Simulation summary

When a C atom (bonded to 3 H and S) of intact adsorbed MeSH on amorphous SiO2 after drying, with 1.4 free OH/nm² and exposed, strained Si centers (surface concentration Γ = 0.69 nm⁻²) is calculated with PBEsol ΔSCF on r²SCAN+rVV10 geometries (remark: not checked against measurements; one small patch, and a learned potential made the glass; the surface is metastable, as it has a lower form), the core-level C 1s binding-energy shift (relative to C bonded to 3 H and S in gaseous MeSH) is 0.53 eV.